Simulation summary

r2SCAN ΔSCF gives the C_O-V_O associate in α-Al₂O₃ (charge 0, atom: O with 4 Al at 1.78 to 2.15 Å, 2.6 Å from the defect) (remark: such values missed their lab check) a core-level O 1s binding-energy shift (relative to the perfect crystal) of -0.98 eV, an initial-state part of the O 1s shift (relative to the perfect crystal) of -0.77 eV and a final-state (screening) part of the O 1s shift (relative to the perfect crystal) of -0.21 eV.
harmonic transition-state theory on optB88-vdW//rev-vdW-DF2 predicts that the reaction Ir(C2H4)2(acac)* → Ir(C2H4)(acac)* + C2H4* on Ir(211) (acac: acetylacetonate) (remark: the same calculation in rev-vdW-DF2 missed its lab check on barriers; it probably has a faster way to split; DFT didn't follow the whole path) has a log10 of the forward rate constant in s⁻¹ (200 °C) of 11.8, a log10 of the forward rate constant in s⁻¹ (300 °C) of 12.2, a log10 of the forward rate constant in s⁻¹ (400 °C) of 12.4, a log10 of the backward rate constant in s⁻¹ (300 °C, per site at unit coverages) of -10.3 and a log10 of the reaction probability per collision from the gas (300 °C) of 0.0.
r2SCAN ΔSCF on r2SCAN+rVV10 geometries predicts that an N atom (in C2H6N; bonded to 2 C, and to Mg of the surface) of the adsorbed product of the step SiMe3(NMe2) → SiMe3* + NMe2* on pristine MgO(100) (surface concentration Γ = 0.71 nm⁻²) (remark: its lab check passed, but had no case like this; the product may have lower forms) has a core-level N 1s binding energy (from the vacuum level of the adsorbate-free surface, calibrated to one measured line) of 400.45 eV.
optB86b-vdW on r2SCAN geometries gives the point defect Mo_Ru in RuTi (No. 221) (element-rich limits at μi = μi(pure element) or where a vacancy formation energy reaches zero, other compounds neglected) (remark: not checked against measurements) a solution energy (Ru-rich, Mo from bulk Mo) of 0.85 eV and a solution energy (Ti-rich, Mo from bulk Mo) of -0.68 eV.
HSE06 on r2SCAN geometries gives an O atom (bonded to 1 In, 2 Ga and 1 Zn; 3.40 Å from the defect) at an O vacancy (charge +2; the missing O was bonded to 2 In, 1 Ga and 1 Zn; nearest metals Ga at 2.2 Å, In at 2.3 Å, In at 2.6 Å, Zn at 3.7 Å and Zn at 3.7 Å) in low-density a-InGaZnO₄ model with ρ = 5.53 g·cm⁻³ (remark: such values missed their lab check; a learned potential made the glass; includes a lasting rearrangement of the glass) a quadrupole coupling C_Q of ¹⁷O of -4.00 MHz.
ωB97M-V//ωB97X-D3(BJ) gives bond cleavage in isolated NbF₄(NCO)⁻ giving NbF₄⁻ + NCO (remark: not checked against measurements; far from the other functionals) a dissociation energy at 0 K of 4.53 eV.
r²SCAN gives orthorhombic Hf₀.₅Zr₀.₅O₂ (Pbcn, nonpolar) doped with 6.25 cation% V and 3.12 anion% N (zero stress, one Hf₁₅Zr₁₅V₂O₆₂N₂ special quasirandom structure (SQS)) (remark: not checked against measurements) a shortest edge of the pseudocubic cell of 4.923 Å, a middle edge of the pseudocubic cell of 5.194 Å and a longest edge of the pseudocubic cell of 5.719 Å.
HSE06 ΔSCF on r2SCAN geometries gives the point defect Tiᵢ in baddeleyite-type HfO₂ (charge +4, atom: Ti with 5 O at 1.83 to 1.97 Å and 2 Hf at 2.62 to 2.83 Å, part of the defect) (remark: such values missed their lab check, which had only other elements) a core-level Ti 2p binding-energy shift (relative to Ti on Hf's site at charge 0) of 0.40 eV.
harmonic transition-state theory on RPBE//rev-vdW-DF2 predicts that the reaction BOC(CH3)(CHC(CH3)(O))* → acac* + B* on Ni(111) (acac: acetylacetonate) has a log10 of the forward rate constant in s⁻¹ (200 °C) of -5.4, a log10 of the forward rate constant in s⁻¹ (300 °C) of -2.1, a log10 of the forward rate constant in s⁻¹ (400 °C) of 0.2 and a log10 of the backward rate constant in s⁻¹ (300 °C, per site at unit coverages) of 8.3.
PBEsol on r2SCAN geometries predicts that the point defect Cuᵢ in TiAlN₂ (No. 141) (chemically ordered alloy) (remark: not checked against measurements) has a solution energy (against bulk Cu) of 7.56 eV.
PBEsol + Boltzmann transport with electron-phonon scattering predicts that Heusler Cu₂ZrAl (remark: the same calculation in r2SCAN missed its lab check on Hall coefficients for a constant mean free path) has an ordinary weak-field Hall coefficient at 295 K (negative if electron-like) of -2.24 ×10⁻¹⁰ m³/C and a phonon-limited Hall mobility at 295 K of 13 cm²/(V s).
r2SCAN ΔSCF on r2SCAN+rVV10 geometries predicts that a C atom (bonded to F and 2 C, and to Rh of the surface; one of 2 alike) of intact adsorbed hexafluorobutadiene on bare Rh(111) (coverage 1.01 per nm²) (remark: not checked against measurements) has a core-level C 1s binding-energy shift (relative to C bonded to 2 C and F in gaseous C4F6, after adding the adsorbate-free surface's work function) of -3.75 eV, an initial-state part of the C 1s shift (relative to C bonded to 2 C and F in gaseous C4F6, after adding the adsorbate-free surface's work function) of -0.26 eV and a final-state (screening) part of the C 1s shift (relative to C bonded to 2 C and F in gaseous C4F6, after adding the adsorbate-free surface's work function) of -3.49 eV.